Computed values

ScInSe2Te, two-dimensional structure / DFT (PBEsol) (remark: doubtful) / electron affinity χ 4.71 eV
GeCrTe3, sheet, +3.6% biaxial strain in its plane / hybrid DFT (HSE06) (remark: doubtful: the step to a band edge, which was taken from another method's bands, may not hold here) / electron affinity χ 4.44 eV
BiSbTe3, sheet / DFT (PBE) / electron affinity χ 4.31 eV
ordered W0.5Mo0.5Se0.75S0.25Te, two-dimensional structure, +0.5% biaxial strain in its plane / DFT (r2SCAN) (remark: doubtful) / electron affinity χ 4.42 eV
InS, two-dimensional structure / DFT (PBEsol) / electron affinity χ 4.48 eV
ordered BiInSe0.5Te2.5, two-dimensional structure / PW91 (remark: doubtful) / electron affinity χ 4.37 eV
In5GaTe6, sheet / DFT (PBE) / electron affinity χ 3.79 eV
CaHBr, sheet / PBE+SOC / electron affinity χ 2.58 eV